Calculated properties

compound, space group, system, theory, remark, result
Zr5Ti2N7, No. 166, -, r2SCAN+SOC, -, "near-Fermi-level density of states (DOS, window half-width ≈ 0.4 eV) 0.349 states/eV per atom"
Bi2CuO4, P4/ncc, "Ni substituting for Bi, 1 in 8", HSE06, not the ground state, "near-Fermi-level density of states (DOS, window half-width ≈ 0.4 eV) 0.038 states/eV per atom; spin polarization around the Fermi energy 93.84 %; total spin moment ms of the cell 5 μB; maximum spin magnetic moment on a single atom 1.669 μB"
WPt14Pd, No. 123, "point defect Ag_Pt (site 1 of 5), 1/28 substitution", PBEsol, -, "near-Fermi-level density of states (DOS, window half-width ≈ 0.4 eV) 1.155 states/eV per atom"
Ni6BSi2, No. 157, -, r2SCAN, -, "near-Fermi-level density of states (DOS, window half-width ≈ 0.4 eV) 0.462 states/eV per atom"
delta-TiN, -, "point defect Pd_Ti, 12.5% Pd-doped", HSE06, -, "near-Fermi-level density of states (DOS, window half-width ≈ 0.4 eV) 0.335 states/eV per atom"
Ta2Ru3Co3, No. 115, "point defect Nb_Ta (next to 8 Co and 4 Ru), 1/8 substitution", r2SCAN, -, "near-Fermi-level density of states (DOS, window half-width ≈ 0.4 eV) 1.019 states/eV per atom"
La2Ru3Ni, R-3m, -, r2SCAN, -, "near-Fermi-level density of states (DOS, window half-width ≈ 0.4 eV) 0.849 states/eV per atom"
Sr2Au3Sn4Ge, No. 115, "neutral point defect Ge_Au (5-fold site), supercell of 30 atoms", PBEsol, -, "near-Fermi-level density of states (DOS, window half-width ≈ 0.4 eV) 0.347 states/eV per atom"
HfTa2NbC4, R3m, "Pb substituting for Hf, 1 in 4", HSE06, -, "near-Fermi-level density of states (DOS, window half-width ≈ 0.4 eV) 0.263 states/eV per atom"
Pt3In4, No. 166, "neutral point defect In_Pt (next to 6 In and 2 Pt), supercell of 28 atoms", MGGAC, -, "near-Fermi-level density of states (DOS, window half-width ≈ 0.4 eV) 0.395 states/eV per atom"
Zr2V3Al, R-3m, -, r2SCAN, -, "near-Fermi-level density of states (DOS, window half-width ≈ 0.4 eV) 1.483 states/eV per atom"
MnAgIn2Se3S, Cm, -, r2SCAN, -, "near-Fermi-level density of states (DOS, window half-width ≈ 0.4 eV) 0.299 states/eV per atom; spin polarization around the Fermi energy -43.23 %; maximum spin magnetic moment on a single atom 4.174 μB"